DFT results

At the PBEsol ΔSCF on r²SCAN+rVV10 geometries level, a surface Ni atom (bonded to 4 Si, and to 2 C of the adsorbate; 0.2 Å above the adsorbate-free surface's top heavy atom) beside intact adsorbed MgCp2 on bare NiSi (010) substrate (Pnma axes, b < a, c) (coverage 0.89 per nm²) (remark: its lab check passed, but had no case like this; the thin slab distorts; the surface is metastable, as it has a lower form; partly dissociated, with a bond stretched by over 18%; at best metastable, as a reacted form is lower) shows a Ni 2p3/2 binding energy shift relative to the substrate peak of -0.66 eV.